Relaxed structures from a DFT study of NH3 adsorbed on Mo(321) precovered with 7.2 Cl per nm²

They can include metastable forms and reference structures, such as a clean host or a free molecule. Learned potentials proposed many of the starting structures, and made any amorphous part.

A slab (Cl8H3Mo66N), relaxed in rev-vdW-DF2 with the first 30 atoms held:
78
Lattice="9.9571 0 0 -1.9914 11.1768 0 0 0 25" pbc="T T F"
Mo 0 0 6
Mo 7.966 1.863 6
Mo 5.974 3.726 6
Mo 3.983 5.588 6
Mo 1.991 7.451 6
Mo 0 9.314 6
Mo 2.987 0.532 6.841
Mo 0.996 2.395 6.841
Mo 8.961 4.258 6.841
Mo 6.97 6.121 6.841
Mo 4.978 7.983 6.841
Mo 2.987 9.846 6.841
Mo 5.974 1.065 7.683
Mo 3.983 2.927 7.683
Mo 1.991 4.79 7.683
Mo 0 6.653 7.683
Mo 7.966 8.516 7.683
Mo 5.974 10.379 7.683
Mo 8.961 1.597 8.525
Mo 6.97 3.46 8.525
Mo 4.978 5.322 8.525
Mo 2.987 7.185 8.525
Mo 0.996 9.048 8.525
Mo -0.996 10.911 8.525
Mo 3.983 0.266 9.366
Mo 1.991 2.129 9.366
Mo 0 3.992 9.366
Mo 7.966 5.854 9.366
Mo 5.974 7.717 9.366
Mo 3.983 9.58 9.366
Mo 6.984 0.811 10.219
Mo 4.994 2.678 10.221
Mo 3.009 4.541 10.216
Mo 1.024 6.392 10.209
Mo -0.983 8.255 10.231
Mo 6.993 10.109 10.208
Mo 0.043 1.295 11.054
Mo 8.004 3.176 11.059
Mo 6.016 5.031 11.07
Mo 4.021 6.904 11.085
Mo 2.039 8.756 11.063
Mo 0.041 10.621 11.067
Mo 1.037 3.722 11.828
Mo 4.994 0.018 11.855
Mo 2.991 1.872 11.885
Mo -0.983 5.582 11.893
Mo 6.989 7.468 11.871
Mo 4.985 9.322 11.908
Mo 7.973 0.444 12.701
Mo 0.009 7.912 12.715
Mo 6.005 2.311 12.779
Mo 4.01 4.182 12.799
Mo 2.005 6.047 12.785
Mo 7.949 9.755 12.83
Mo 0.975 1.186 13.485
Mo 8.958 2.877 13.46
Mo 6.98 4.943 13.494
Mo 5.009 6.654 13.469
Mo 2.976 8.688 13.516
Mo 0.994 10.326 13.466
Mo 0.026 5.208 14.238
Mo 4 1.56 14.256
Mo 5.996 9.033 14.349
Mo 1.806 3.423 14.381
Mo 7.928 7.123 14.407
Mo 3.877 10.912 14.398
Cl 7.127 3.095 15.149
Cl 3.052 6.876 15.138
Cl -0.895 10.545 15.155
Cl 3.987 3.796 15.474
Cl 5.656 10.769 16.081
Cl -0.454 6.36 16.277
Cl 4.527 0.469 16.405
Cl 6.594 7.731 16.376
H 0.273 2.663 16.65
N 1.242 2.984 16.567
H 1.849 2.243 16.94
H 1.354 3.807 17.168

A slab (Cl8H3Mo66N), relaxed in rev-vdW-DF2 with the first 30 atoms held:
78
Lattice="9.9571 0 0 -1.9914 11.1768 0 0 0 25" pbc="T T F"
Mo 0 0 6
Mo 7.966 1.863 6
Mo 5.974 3.726 6
Mo 3.983 5.588 6
Mo 1.991 7.451 6
Mo 0 9.314 6
Mo 2.987 0.532 6.841
Mo 0.996 2.395 6.841
Mo 8.961 4.258 6.841
Mo 6.97 6.121 6.841
Mo 4.978 7.983 6.841
Mo 2.987 9.846 6.841
Mo 5.974 1.065 7.683
Mo 3.983 2.927 7.683
Mo 1.991 4.79 7.683
Mo 0 6.653 7.683
Mo 7.966 8.516 7.683
Mo 5.974 10.379 7.683
Mo 8.961 1.597 8.525
Mo 6.97 3.46 8.525
Mo 4.978 5.322 8.525
Mo 2.987 7.185 8.525
Mo 0.996 9.048 8.525
Mo -0.996 10.911 8.525
Mo 3.983 0.266 9.366
Mo 1.991 2.129 9.366
Mo 0 3.992 9.366
Mo 7.966 5.854 9.366
Mo 5.974 7.717 9.366
Mo 3.983 9.58 9.366
Mo 6.987 0.798 10.209
Mo 4.997 2.667 10.229
Mo 3.01 4.529 10.219
Mo 1.021 6.399 10.217
Mo -0.97 8.257 10.211
Mo 6.988 10.118 10.216
Mo 0.045 10.63 11.038
Mo 0.044 1.311 11.066
Mo 8.02 3.164 11.062
Mo 6.025 5.039 11.07
Mo 4.017 6.888 11.07
Mo 2.009 8.773 11.063
Mo 4.98 9.313 11.83
Mo 3.011 1.848 11.882
Mo 1.021 3.739 11.88
Mo -0.955 5.605 11.873
Mo 6.976 7.448 11.892
Mo 2.995 11.171 11.918
Mo 5.994 2.315 12.716
Mo 7.979 9.775 12.709
Mo 7.966 0.453 12.799
Mo 4.007 4.167 12.785
Mo 2.041 6.09 12.797
Mo -0.016 7.955 12.773
Mo 1.005 1.027 13.454
Mo 8.972 3.05 13.505
Mo 6.995 4.746 13.461
Mo 5.041 6.75 13.478
Mo 3.042 8.548 13.459
Mo 0.951 10.45 13.579
Mo 2.015 3.437 14.278
Mo -0.122 5.303 14.298
Mo 5.938 8.988 14.315
Mo 3.992 10.864 14.29
Mo 3.942 1.602 14.393
Mo 7.99 7.206 14.369
Cl 9.07 1.212 15.139
Cl 5.15 4.918 15.133
Cl 2.016 5.697 15.448
N 0.578 10.041 15.804
Cl 3.844 8.904 15.937
H -0.317 9.546 15.926
Cl 5.613 1.151 16.189
H 1.32 9.456 16.206
Cl 7.386 8.795 16.258
Cl 2.632 2.357 16.405
Cl 8.742 5.897 16.387
H 0.529 10.901 16.363

A slab (Cl8H3Mo66N), relaxed in rev-vdW-DF2 with the first 30 atoms held:
78
Lattice="9.9571 0 0 -1.9914 11.1768 0 0 0 25" pbc="T T F"
Mo 0 0 6
Mo 7.966 1.863 6
Mo 5.974 3.726 6
Mo 3.983 5.588 6
Mo 1.991 7.451 6
Mo 0 9.314 6
Mo 2.987 0.532 6.841
Mo 0.996 2.395 6.841
Mo 8.961 4.258 6.841
Mo 6.97 6.121 6.841
Mo 4.978 7.983 6.841
Mo 2.987 9.846 6.841
Mo 5.974 1.065 7.683
Mo 3.983 2.927 7.683
Mo 1.991 4.79 7.683
Mo 0 6.653 7.683
Mo 7.966 8.516 7.683
Mo 5.974 10.379 7.683
Mo 8.961 1.597 8.525
Mo 6.97 3.46 8.525
Mo 4.978 5.322 8.525
Mo 2.987 7.185 8.525
Mo 0.996 9.048 8.525
Mo -0.996 10.911 8.525
Mo 3.983 0.266 9.366
Mo 1.991 2.129 9.366
Mo 0 3.992 9.366
Mo 7.966 5.854 9.366
Mo 5.974 7.717 9.366
Mo 3.983 9.58 9.366
Mo 6.991 0.805 10.207
Mo 4.995 2.672 10.217
Mo 3.008 4.525 10.211
Mo 1.016 6.391 10.235
Mo -0.967 8.241 10.21
Mo 6.991 10.122 10.229
Mo 8.009 3.179 11.04
Mo 0.016 1.328 11.05
Mo 6.017 5.042 11.074
Mo 4.039 6.894 11.067
Mo 2.037 8.765 11.077
Mo 0.038 10.614 11.057
Mo 2.987 1.863 11.829
Mo 1.01 3.716 11.909
Mo -0.971 5.574 11.884
Mo 6.997 7.464 11.9
Mo 5.003 9.333 11.866
Mo 2.996 11.173 11.891
Mo 5.989 2.321 12.702
Mo 2.015 6.047 12.719
Mo 7.99 9.821 12.716
Mo 7.948 0.49 12.777
Mo 3.984 4.184 12.801
Mo -0.014 7.909 12.812
Mo 1.034 1.062 13.456
Mo 6.981 4.761 13.454
Mo 4.996 6.798 13.51
Mo 3.02 8.484 13.467
Mo 1.031 10.477 13.482
Mo 8.922 2.986 13.569
Mo 3.934 1.536 14.31
Mo 1.991 3.406 14.285
Mo 7.985 7.183 14.327
Mo -0.023 5.292 14.372
Mo 5.928 9.049 14.356
Mo 4.002 10.934 14.352
Cl 5.079 4.946 15.125
Cl 1.117 8.656 15.13
N 8.542 2.513 15.772
Cl 1.837 1.438 15.923
H 7.628 2.054 15.888
Cl 7.744 8.962 16.02
Cl 5.39 1.349 16.245
H 9.258 1.886 16.157
Cl 1.662 4.891 16.174
H 8.531 3.364 16.348
Cl 4.59 9.566 16.348
Cl 8.554 5.852 16.364

A slab (Cl8H3Mo66N), relaxed in rev-vdW-DF2 with the first 30 atoms held:
78
Lattice="9.9571 0 0 -1.9914 11.1768 0 0 0 25" pbc="T T F"
Mo 0 0 6
Mo 7.966 1.863 6
Mo 5.974 3.726 6
Mo 3.983 5.588 6
Mo 1.991 7.451 6
Mo 0 9.314 6
Mo 2.987 0.532 6.841
Mo 0.996 2.395 6.841
Mo 8.961 4.258 6.841
Mo 6.97 6.121 6.841
Mo 4.978 7.983 6.841
Mo 2.987 9.846 6.841
Mo 5.974 1.065 7.683
Mo 3.983 2.927 7.683
Mo 1.991 4.79 7.683
Mo 0 6.653 7.683
Mo 7.966 8.516 7.683
Mo 5.974 10.379 7.683
Mo 8.961 1.597 8.525
Mo 6.97 3.46 8.525
Mo 4.978 5.322 8.525
Mo 2.987 7.185 8.525
Mo 0.996 9.048 8.525
Mo -0.996 10.911 8.525
Mo 3.983 0.266 9.366
Mo 1.991 2.129 9.366
Mo 0 3.992 9.366
Mo 7.966 5.854 9.366
Mo 5.974 7.717 9.366
Mo 3.983 9.58 9.366
Mo 6.991 0.8 10.206
Mo 4.99 2.675 10.208
Mo 3.003 4.545 10.209
Mo 1.016 6.398 10.234
Mo -0.969 8.249 10.203
Mo 6.984 10.116 10.233
Mo 0.037 1.307 11.069
Mo 8.017 3.159 11.055
Mo 6.019 5.038 11.065
Mo 4.027 6.896 11.075
Mo 2.028 8.755 11.085
Mo 0.035 10.616 11.058
Mo 2.992 1.887 11.816
Mo 1.02 3.711 11.906
Mo -0.962 5.596 11.868
Mo 6.987 7.447 11.904
Mo 4.992 9.336 11.872
Mo 2.992 11.171 11.889
Mo 5.972 2.304 12.697
Mo 7.976 9.766 12.706
Mo 7.936 0.456 12.822
Mo 4.037 4.192 12.761
Mo 2.049 6.016 12.789
Mo -0.013 7.919 12.821
Mo 0.991 1.003 13.488
Mo 8.948 3.041 13.503
Mo 6.982 4.737 13.458
Mo 5.007 6.803 13.506
Mo 3.012 8.522 13.47
Mo 0.975 10.537 13.483
Mo 3.935 1.619 14.293
Mo 2.05 3.322 14.325
Mo -0.151 5.274 14.289
Mo 7.982 7.142 14.367
Mo 5.902 9.007 14.372
Mo 3.963 10.887 14.366
Cl 5.128 4.924 15.114
Cl 1.059 8.725 15.111
Cl 9.014 1.2 15.157
Cl 2.016 5.625 15.447
Cl 7.686 8.879 16.081
Cl 5.155 1.28 16.305
Cl 8.698 5.794 16.409
Cl 4.556 9.539 16.366
N 1.612 2.779 16.54
H 1.576 1.769 16.709
H 0.702 3.168 16.818
H 2.321 3.175 17.167
